Computed values

compound; space group; functional; result
Ti3Ga2N; P4132; r2SCAN; "absolute value of eQV_zz/h at the gallium nucleus 24.4 MHz; position of the highest-frequency peak in the gallium NQR spectrum 12.2 MHz; EFG V_zz (N) -0.18 ×10²¹ V/m²; N quadrupolar asymmetry parameter η_Q 0.00; absolute value of eQV_zz/h at the nitrogen nucleus 0.087 MHz; position of the highest-frequency peak in the nitrogen NQR spectrum 0.066 MHz"
Cs3SrPu2Cl9; P-3m1; r2SCAN+U; net magnetization 0.80 μB/atom
Ca3Na2Si6O16; P-1, triclinic; HSE06; "computed smallest direct gap 6.28 eV; computed band gap including spin-orbit coupling 6.09 eV"
Sb4O7; P-1, triclinic; r2SCAN; "C24 17.4 GPa; C25 10.4 GPa; C26 -6.2 GPa; C34 32.9 GPa; C35 21.2 GPa; C36 0.3 GPa"